First-principles data

| crystal | space group | case | functional | result | experimental value |
|---|---|---|---|---|---|
| chalcopyrite cadmium germanium arsenide | - | Mg_Cd, site fraction 1/8 | HSE06 | calculated widest DOS gap near the Fermi level EF 0.587 eV; calculated energy gap between occupied and unoccupied states 0.587 eV | undoped CdGeAs2 (chalcopyrite, I-42d): band gap = 0.53 eV (298 K) |
| AgAuIn4 | #123 | (101) face, film 7.6 angstroms in thickness | LDA | vacuum work function 4.18 eV | - |